First-principles data

Crystal	Symmetry	Theory	Result
Hf2ZrBi	P21/m, No. 11	DFT (r2SCAN)	calculated band gap with spin-orbit coupling 0.00 eV
HfZr2NbN4	P2/m, No. 10	DFT (r2SCAN)	plasma frequency 7.06 eV; rms Fermi velocity 7.79 ×10⁵ m/s; resistivity times mean free path 8.06 ×10⁻¹⁶ Ω m²; lowest plasma frequency 6.02 eV; highest plasma frequency 7.95 eV; resistivity times mean free path along best axis 6.63 ×10⁻¹⁶ Ω m²
Ra2PbTeO6	Fm-3m, No. 225	r2SCAN shifted to the HSE06 gap	onset of direct absorption at 10 per μm 4.02 eV; direct absorption at 589 nm 0.00 per μm; efficiency of an ideal solar cell 0.5 μm thick by direct absorption 0.0 %
CaSn(SO4)2	P-3m1	r2SCAN shifted to the HSE06 gap	onset of direct absorption at 1 per μm 4.86 eV; calculated onset above band gap 0.04 eV; onset of direct absorption at 10 per μm 4.90 eV; direct absorption at 589 nm 0.00 per μm; efficiency of an ideal solar cell 0.5 μm thick by direct absorption 0.0 %
Sr2CoScO6	C2/m	r2SCAN+U	mean Bader basin volume (Sr) 15.6 Å³; mean Bader basin volume (Co) 6.3 Å³; mean Bader basin volume (Sc) 7.9 Å³; mean Bader basin volume (O) 12.3 Å³
CsF2	I4/mmm, No. 139	DFT (r2SCAN)	mean electron mass 29.00 electron masses
YMgB	Cmcm, No. 63	DFT (r2SCAN)	plasma frequency 4.59 eV; rms Fermi velocity 5.53 ×10⁵ m/s; resistivity times mean free path 14.1 ×10⁻¹⁶ Ω m²; lowest plasma frequency 3.68 eV; highest plasma frequency 5.80 eV; resistivity times mean free path along best axis 9.11 ×10⁻¹⁶ Ω m²
LaInSnGe	Pmmm	DFT (r2SCAN)	electrons per atom (filled shells, Ge 4s) 1.5; band centre from the Fermi level (filled shells, Ge 4s) -7.93 eV; electrons per atom (filled shells, Ge 4p) 2.5; band centre from the Fermi level (filled shells, Ge 4p) -2.33 eV
MgScON	P4/mmm, No. 123	DFT (r2SCAN)	nearest neighbours (Mg–N) 2.18 Å; nearest neighbours (Sc–O) 2.18 Å
V2Ni3Pd2	C2/m, No. 12	DFT (r2SCAN)	plasma frequency 2.40 eV; rms Fermi velocity 2.05 ×10⁵ m/s; resistivity times mean free path 19.6 ×10⁻¹⁶ Ω m²; lowest plasma frequency 1.98 eV; highest plasma frequency 2.64 eV; resistivity times mean free path along best axis 16.2 ×10⁻¹⁶ Ω m²
NaCa2CrCl8	P2/m, No. 10	r2SCAN+U+rVV10	distance to the next valence band of its spin 0.00 eV
CsTl2GaF6	R-3m	DFT (r2SCAN)	field gradient Vzz (Ga) 1.18 ×10²¹ V/m²; field gradient's asymmetry (Ga) 0.00; quadrupole coupling size (Ga) 4.89 MHz; highest NQR line (Ga) 2.45 MHz; field gradient Vzz (F) 7.26 ×10²¹ V/m²; field gradient's asymmetry (F) 0.08
Sc4FeZn3	P4/mmm, No. 123	DFT (r2SCAN)	magnetisation 0.071 T; spin polarisation at Fermi level -21 %
Fr2PdH4	P42/mnm	r2SCAN+rVV10	distance to the next valence band 0.00 eV
BaRhPdAl5	Imm2, No. 44	DFT (r2SCAN)	nearest neighbours (Rh–Al) 2.34 Å; nearest neighbours (Pd–Al) 2.38 Å; nearest neighbours (Ba–Pd) 3.48 Å
Nd2SiO5	P21/c	DFT (r2SCAN)	hole mass (along b) 3.0 m_e; hole mass (at 12° from the normal to the ab plane) 4.0 m_e; hole mass (at 12° from a) 12 m_e
Hf2NbRh	P4/mmm, No. 123	DFT (r2SCAN)	width of hyperbolic range 0.00 eV; mean interband ε2 from 800 to 2500 nm 49
LiHoO2	P21/c, No. 14	DFT (r2SCAN)	energy of formation -3.21 eV per atom
MgCuAu14	P4/mmm	DFT (r2SCAN)	interband ε2 (3 eV) 8.7; interband ε2 (5 eV) 4.7
Y5ZrSb6	C2/m, No. 12	r2SCAN+rVV10	interband ε2 (3 eV) 12; interband ε2 (5 eV) 10
La5Os2O12	C2/m, No. 12	r2SCAN shifted to the HSE06 gap	calculated onset above band gap 0.43 eV; onset of direct absorption at 10 per μm 1.73 eV; direct absorption at 589 nm 0.62 per μm; efficiency of an ideal solar cell 0.5 μm thick by direct absorption 18.0 %
YCu9Sn2	P4/mbm	DFT (r2SCAN)	states at the Fermi level 0.21 per eV per atom
C12H12Br4N2O4	C2/c, No. 15	r2SCAN+rVV10	volume 11.3 Å³ per atom
caesium magnesium fluoride	Pm-3m, No. 221	DFT (r2SCAN)	nearest neighbours (Mg–F) 2.10 Å; nearest neighbours (Cs–F) 2.97 Å